Simulation summary

α-alumina, complex formed by germanium at the aluminum position and fluorine at the oxygen position, charge -1, spin 1/2, about C1 symmetry, nucleus: O with 4 Al at 1.87 to 1.99 Å, 2.86 Å from the atom with the most spin / r2SCAN on HSE06 geometries (remark: this charge is never the stable one) / ¹⁷O quadrupolar coupling constant C_Q 2.18 MHz / Voronoi spin population of the atom 0.043 electrons
ordered Hf0.5Zr0.5O2 (space group Pc, no. 7), complex formed by lanthanum at the zirconium position and aluminum at the zirconium position, polar orthorhombic phase, Hf and Zr in alternate (001) planes, charge -1, spin 1/2, about C1 symmetry, nucleus: O with 2 Zr at 2.06 to 2.15 Å and 1 Hf at 2.13 Å, 2.65 Å from the atom with the most spin / r2SCAN on HSE06 geometries (remark: this charge is never the stable one) / ¹⁷O quadrupolar coupling constant C_Q 1.41 MHz / Voronoi spin population of the atom 0.042 electrons
polar orthorhombic hafnium oxide (space group Pca2_1, no. 29), complex formed by an oxygen monovacancy and zirconium at the hafnium position, charge -1, spin 1/2, on the O site with 4 Hf at a mean 2.18 Å, about C1 symmetry, nucleus: O with 3 Hf at 2.02 to 2.17 Å, 5.48 Å from the atom with the most spin / r2SCAN on HSE06 geometries (remark: the electron may be partly the host's own) / ¹⁷O quadrupolar coupling constant C_Q 1.63 MHz / Voronoi spin population of the atom 0.007 electrons
alpha-quartz germanium dioxide, complex formed by an oxygen monovacancy and yttrium at the germanium position, charge 0, spin 1/2, about C1 symmetry, nucleus: O with 2 Ge at 1.74 to 1.76 Å, 3.36 Å from the atom with the most spin / r2SCAN on HSE06 geometries (remark: this charge is never the stable one) / ¹⁷O quadrupolar coupling constant C_Q -7.26 MHz / Voronoi spin population of the atom 0.021 electrons
monoclinic zirconia, complex formed by tantalum at the zirconium position and gallium at the zirconium position, charge -1, spin 1/2, about C1 symmetry, nucleus: O with 3 Zr at 2.14 to 2.25 Å and 1 Ta at 2.22 Å, 2.22 Å from the atom with the most spin / r2SCAN on HSE06 geometries / ¹⁷O quadrupolar coupling constant C_Q -1.49 MHz / Voronoi spin population of the atom 0.032 electrons
ZrSiO4 (space group I41/amd), La on Zr's site next to Y on Zr's site, charge 0, spin 1, about C1 symmetry, nucleus: O with 1 Si at 1.65 Å and 2 Zr at 2.12 to 2.89 Å, with the most spin / r2SCAN on HSE06 geometries (remark: the defect's images may have set the spin's place) / ¹⁷O quadrupolar coupling constant C_Q -7.99 MHz / Voronoi spin population of the atom 0.506 electrons